First-principles data

TcSeS (space group F-43m)
functional: r2SCAN
distance to the next valence band: 0.00 eV

C$_{28}$H$_{30}$N$_4$O$_4$ (space group P-1)
functional: r²SCAN+rVV10
distance to the next valence band: 0.25 eV

TlAu(IO3)4 (space group C2)
functional: r2SCAN
distance to the next valence band: 0.41 eV

C13H19NO2 (space group P-1)
functional: r²SCAN+rVV10
distance to the next valence band: 0.08 eV

Sr$_2$ZnAsN (space group P2$_1$/m)
functional: r2SCAN
distance to the next valence band: 0.56 eV

AgXeF$_9$ (space group I4/m)
functional: r²SCAN+rVV10
distance to the next valence band: 0.09 eV

Rb$_5$SbS$_4$Br$_2$ (space group Amm2)
functional: r²SCAN+rVV10
distance to the next valence band: 0.04 eV

BaZrS3 (space group C2/m)
functional: r²SCAN+rVV10
distance to the next valence band: 0.03 eV

LuH$_2$Br (space group R-3m)
functional: r²SCAN+rVV10
distance to the next valence band: 1.77 eV

Ba2HoInS5 (space group Cmc21)
functional: r²SCAN+rVV10
distance to the next valence band: 0.00 eV

scandium(III) sulfide (space group R-3m)
functional: r²SCAN+rVV10
distance to the next valence band: 0.30 eV

TlBaSeBr (space group R-3m)
functional: r²SCAN+rVV10
distance to the next valence band: 0.01 eV

CsTe$_4$ (space group P2$_1$/c)
functional: r²SCAN+rVV10
distance to the next valence band: 0.44 eV

BeC4O4·4H2O (space group Cmcm)
functional: r²SCAN+rVV10
distance to the next valence band: 0.00 eV

Na$_2$SrThF$_8$ (space group I-4m2)
functional: r2SCAN
distance to the next valence band: 0.04 eV

MgGeF$_6$·6H$_2$O (space group P2$_1$/c)
functional: r²SCAN+rVV10
distance to the next valence band: 0.00 eV